DFT results

| Compound | Space group | Theory | Remark | Result |
|---|---|---|---|---|
| cubic KGa3 | Fm-3m | MACE-MPA-0 (machine-learned potential) | - | elastic constant C11 46.01 GPa; elastic constant C12 21.03 GPa; elastic constant C44 -10.65 GPa; highest Gamma-point phonon wavenumber of the calculated cell 188.1 cm⁻¹ |
| rock-salt LuSe | Fm-3m | PET-OMAD-S (machine-learned potential) | - | elastic constant C11 154.7 GPa; elastic constant C12 15.81 GPa; elastic constant C44 -15.74 GPa |
| tetragonal TiIrO4 | I-4m2 | SevenNet-l3i5 (machine-learned potential) | - | elastic constant C11 143.4 GPa; elastic constant C12 328.1 GPa; elastic constant C13 119.0 GPa; elastic constant C33 191.5 GPa; elastic constant C44 25.52 GPa |
| hexagonal ThCd3 | P63/mmc | PET-MAD-S 1.6 (machine-learned potential) | - | elastic constant C11 7.43 GPa; elastic constant C12 160.2 GPa; elastic constant C13 57.29 GPa; elastic constant C33 121.2 GPa; elastic constant C44 17.44 GPa |
| cubic Rb2AgInBr6 | Fm-3m | PBEsol | doubtful: the cell is unstable against strain in DFT | elastic constant C11 22.26 GPa; elastic constant C12 32.11 GPa; elastic constant C44 8.18 GPa |
| cubic Rb2ScInF6 | Fm-3m | PBE | - | elastic constant C11 59.69 GPa; elastic constant C12 19.74 GPa; elastic constant C44 0.19 GPa |
| cubic Pb2LaPO6 | Fm-3m | MACE-MPA-0 (machine-learned potential) | doubtful: the cell is unstable against strain in DFT | elastic constant C11 212.6 GPa; elastic constant C12 93.80 GPa; elastic constant C44 -66.99 GPa |
| rhombohedral Au4Zn3Cd | R-3m | PET-MAD-S 1.6 (machine-learned potential) | - | elastic constant C11 82.80 GPa; elastic constant C12 82.34 GPa; elastic constant C13 91.46 GPa; elastic constant C33 168.7 GPa; elastic constant C44 27.07 GPa; highest Gamma-point phonon wavenumber of the calculated cell 202.6 cm⁻¹ |
| hexagonal Au2AgSn | P-6m2 | MACE-MPA-0 (machine-learned potential) | - | elastic constant C11 66.17 GPa; elastic constant C12 76.69 GPa; elastic constant C13 61.67 GPa; elastic constant C33 117.9 GPa; elastic constant C44 20.16 GPa |
| trigonal Cs4IrCuC4 | P-3m1 | MACE-MPA-0 (machine-learned potential) | - | elastic constant C11 20.08 GPa; elastic constant C12 7.68 GPa; elastic constant C13 3.54 GPa; elastic constant C33 217.6 GPa; elastic constant C44 1.64 GPa; highest Gamma-point phonon wavenumber of the calculated cell 1706 cm⁻¹ |
| Hf3P2S3 | P-62m | r²SCAN | doubtful: the cell is unstable against strain in DFT | elastic constant C11 255.7 GPa; elastic constant C12 113.4 GPa; elastic constant C13 34.73 GPa; elastic constant C33 160.1 GPa; elastic constant C44 -14.88 GPa |
| cubic MoCoSi | F-43m | PBE | - | elastic constant C11 309.1 GPa; elastic constant C12 153.4 GPa; elastic constant C44 84.93 GPa; Voigt-Reuss-Hill Poisson ratio ν_VRH 0.324; polycrystalline longitudinal sound velocity 6.646 km/s; aggregate shear-wave velocity V_S 3.393 km/s |
| La2LuScO6 | P3m1 | PBEsol | doubtful: the cell is unstable against strain in DFT | elastic constant C11 208.6 GPa; elastic constant C12 156.8 GPa; elastic constant C13 86.22 GPa; elastic constant C33 148.7 GPa; elastic constant C44 66.84 GPa |
| rhombohedral NaAgTiWO6 | R3 | LDA+U | - | elastic constant C11 301.8 GPa; elastic constant C12 144.7 GPa; elastic constant C13 131.1 GPa; elastic constant C33 275.1 GPa; elastic constant C44 -22.22 GPa; highest Gamma-point phonon wavenumber of the calculated cell 923.0 cm⁻¹ |